Computed values

According to HSE06 hybrid DFT, Ge_Al in alpha-Al2O3 [R-3c] (charge -2, spin 1/2, about C3 symmetry, nucleus: Al with 6 O at 1.86 to 1.97 Å, 3.21 Å from the atom with the most spin) (remark: this charge is never the stable one; the isotropic part lacks core polarization) has a ²⁷Al isotropic hyperfine coupling constant of -3.71 MHz and a ²⁷Al dipolar hyperfine coupling b (A∥ = a_iso + 2b) of 0.55 MHz.
According to PBEsol on HSE06 geometries, a nearest-neighbor H_i–H_i pair in 2H-AlN (charge -1, spin 1/2, about C3v symmetry, nucleus: Al with 4 N at 1.84 to 1.91 Å, 3.97 Å from the atom with the most spin, mean of 3 alike) (remark: this charge is never the stable one; the isotropic part lacks core polarization) has a ²⁷Al isotropic hyperfine coupling constant of 47.8 MHz and a ²⁷Al dipolar hyperfine coupling b (A∥ = a_iso + 2b) of 4.10 MHz.